DFT results

Ta transport along the Σ9 (221) symmetric [1-10]-tilt grain boundary in face-centered cubic Rh was studied in RPBE (remark: the same calculation in r2SCAN missed its lab check), where its segregation energy from the energetically most favorable site in bulk rhodium (negative if exothermic) equals -0.19 eV.
migration of silver in the plane of the coincidence interface between Rh(111) and the Ti-terminated (111) face of TiN (16:13 lattice match, 13.9° rotation, strains of -0.4% and -0.4% in TiN) was studied in r²SCAN (remark: this method missed its lab check; an idealized interface; metastable, as the host can rebuild around the defect), where its segregation energy from the energetically most favorable site in bulk rhodium (negative if exothermic) equals -0.35 eV.
Within r²SCAN, Cu diffusion along the coincidence interface of Rh(111) with O-terminated α-quartz SiO₂(0001) (13:4 lattice match, 13.9° rotation, strains of -1.5% and -1.5% in SiO₂) (remark: this method missed its lab check; an idealized interface) is found to have a segregation energy from the energetically most favorable site in bulk rhodium (negative if exothermic) of -0.55 eV.